{"compound": "Si(100)-(2×1) with the dangling bond of each dimer atom saturated by H", "system": "band of the rock of CH3 bonded to Al (the highest in wavenumber of 3 such; one mode per cell) at the reacting site after the step Si-H* + AlMe3 → Si-AlMe2* + CH4, simulation cell of 1.2 nm²", "method": "PBEsol", "remark": "not checked against measurements; the product may have lower forms", "infrared intensity (per cell, field normal to the surface) [km/mol]": 85}
{"compound": "α-cristobalite SiO2(101) with 4.9 single silanols per nm²", "system": "band of the Si-O stretch of OH bonded to Si (mixed with the motion of the slab's own bonds; 2 modes per cell) at the reacting site before the step Hf-O-H* + SiCl4 → Hf-O-SiCl3* + HCl (earlier: HfCl4 binds at O-H and loses Cl as HCl, then H2O replaces the grafted group's Cl with OH, releasing HCl (three times)), 1.6 nm² cell", "method": "PBEsol", "remark": "not checked against measurements", "infrared intensity (per cell, field normal to the surface) [km/mol]": 67}